Simulation summary

We ran PET-OMat-S (machine-learned potential) on the (1 0 0) surface plane of AgNiIn [I4mm, tetragonal] (6.3 Å slab) and found that its surface energy per unit area is 0.88 J/m2.